Simulation summary

Crystal  Space group  Case  Functional  Remark  Result
Ba$_2$Hf$_3$O$_8$  C2/m  H interstitial (H$_\text{i}$), growth conditions most conducive to defect formation  r²SCAN with HSE06 band edges  -  defect formation energy at the valence band maximum (q = +1) -2.10 eV; defect formation energy at the valence band maximum (q = -1) 5.47 eV
SnTaS$_2$  P6$_3$/mmc  (10-11) facet, terminated by a half layer of S, with Sn beneath  DFT-r2SCAN  -  electron work function 4.7 eV
As$_2$Te$_{1.111}$Se$_{1.889}$  C2/m  random solid solution  r²SCAN+rVV10  -  mean As–Te NN distance 2.80 Å; mean As–Se NN distance 2.63 Å
NaW$_2$O$_5$(AsO$_4$)  P2$_1$2$_1$2$_1$  substitutional N on the O site (N$_\text{O}$), 4a site at (0.1, 0.75, 0.2)  DFT-HSE06  further charges may be stable  (-1/+3) transition level above the valence band 1.80 eV; (-1/+3) transition level below the conduction band 1.42 eV